First-principles data

monoclinic K3NpCl6 (potassium neptunium chloride) (P21/c, #14) | r2SCAN+rVV10 | site moments (Np) 3.68 μB
monoclinic C5H4NO3PSn (P21/c, #14) | r2SCAN+rVV10 | elastic constant (C11) 31.1 GPa | elastic constant (C12) 2.7 GPa | elastic constant (C13) 0.8 GPa | elastic constant (C22) 12.6 GPa | elastic constant (C23) 3.9 GPa | elastic constant (C33) 8.3 GPa
orthorhombic Y3Pd4P4 (yttrium palladium phosphide) (Immm, #71) | r2SCAN | elastic constant (C11) 188 GPa | elastic constant (C12) 150 GPa | elastic constant (C13) 89.0 GPa | elastic constant (C22) 128 GPa | elastic constant (C23) 64.0 GPa | elastic constant (C33) 239 GPa
monoclinic C12H8CoN2O6 (C2/c, #15) | r2SCAN+rVV10 | volume 9.7 Å³ per atom
tetragonal Al2Sn(BO3)2F2 (I41/amd, #141) | HSE06 | calculated band gap 5.33 eV
rhombohedral Sr2LaN2 (strontium lanthanum nitride) (R-3m, #166) | r2SCAN+rVV10 | field gradient Vzz (Sr) -1.06 ×10²¹ V/m² | field gradient's asymmetry (Sr) 0.00 | quadrupole coupling size (Sr) 7.82 MHz | highest NQR line (Sr) 1.30 MHz | field gradient Vzz (La) 2.12 ×10²¹ V/m² | field gradient's asymmetry (La) 0.00
Hg2TeSe (R3m) | r2SCAN+rVV10 | states at the Fermi level 0.019 per eV per atom
Ba6NiIn2 (P21/c) | r2SCAN | magnetic moment 0.22 μB per atom
orthorhombic LiBiO3 (lithium bismuth oxide) (Pccn, #56) | r2SCAN | bulk modulus 99 GPa
monoclinic NiInZrS3 (nickel indium zirconium sulfide) (P21/m, #11) | r2SCAN | mean Bader charge (Ni) 0.39 e | mean Bader charge (In) 0.78 e | mean Bader charge (Zr) 2.08 e | mean Bader charge (S) -1.08 e
triclinic V4(P4O13)(PO4)(P2O7) (P-1, #2) | r2SCAN+U | electrons per atom (filled shells, V 3d) 3.0 | band centre from the valence band top (filled shells, V 3d) -2.90 eV | electrons per atom (filled shells, P 3p) 1.0 | band centre from the valence band top (filled shells, P 3p) -7.14 eV | electrons per atom (filled shells, O 2p) 5.0 | band centre from the valence band top (filled shells, O 2p) -4.80 eV
monoclinic LiGd(CO3)2 (C2/c, #15) | r2SCAN | mean Bader basin volume (Li) 3.0 Å³ | mean Bader basin volume (Gd) 14.0 Å³ | mean Bader basin volume (C) 3.0 Å³ | mean Bader basin volume (O) 13.6 Å³